First-principles data

Calculations on the initial uptake of tris(acetylacetonato)ruthenium with no inhibitor on clean Co(0001) vs. a-Si3N4 bearing 4.3 NH2/nm² and 4.3 NH/nm² (precursor gas at 10 Pa) with transition-state theory on rev-vdW-DF2//r2SCAN+rVV10 (no better than guessing on published processes) (remark: this method missed its lab check on sticking probabilities; first steps on ideal surfaces, not a film's selectivity; one patch of a glass that a learned potential made; the slab has a lower form; this approach missed its lab check on selectivity; uptake on Co(0001) may be too high) yield a log10 of the Co(0001)/Si3N4 uptake rate ratio at 150 °C of 16.0, a log10 of the Co(0001)/Si3N4 uptake rate ratio at 250 °C of 14.4 and a log10 of the Co(0001)/Si3N4 uptake rate ratio at 350 °C of 13.3.